Calculated properties

We ran PBEsol on the band of the Mg-O stretch of OH2 bonded to Mg (one mode per cell) at the reacting site before the step Mg-O-H* + Hf(NMe2)4 → Mg-O-Hf(NMe2)3* + HNMe2 (earlier: MgCp2 binds at O-H and loses Cp as CpH, then H2O replaces the grafted group's Cp with OH, releasing CpH) on α-cristobalite SiO2(101) slab bearing 4.9 single silanols (≡Si-OH) per square nanometer of surface (1.6 nm² cell) (remark: not checked against measurements; other bonds also changed, which the equation doesn't show; less sure, as it couples to atoms that were held) and found that its IR intensity per cell with the field normal to the surface is 22 km/mol. When the band of the symmetric C-H stretch of CH3 bonded to N (one mode per cell) at the reacting site after the step SiMe3(NMe2) → SiMe3* + NMe2* on bare molybdenum (110) substrate (1.1 nm² cell) is calculated with rev-vdW-DF2 (remark: not checked against measurements; the product may have lower forms), the IR intensity per cell with the field normal to the surface is 1.1 km/mol. We ran r²SCAN+rVV10 on the band of the Ge-H stretch of GeH bonded to Ge and two Si (one mode per cell) at the reacting site after the step Si2H6(g) → Si2H5* + H* (at two bonded surface atoms (bare Ge and bare Ge)) on otherwise H-terminated Si(110) (1.3 nm² cell) (remark: not checked against measurements; the product may have lower forms) and found that its IR intensity per cell with the field normal to the surface is 9.8 km/mol. We ran PBEsol on the band of the O-H stretch of hydrogen-bonded OH bonded to Ga (one mode per cell) at the reacting site after the step O-H* + Si(OEt)4 → O-Si(OEt)3* + EtOH on amorphous InGaZnO4 with a surface OH density of 6.9 nm⁻² (1.2 nm² cell) (remark: not checked against measurements; one small patch, and a learned potential made the glass; the product may have lower forms) and found that its IR intensity per cell with the field normal to the surface is 110 km/mol.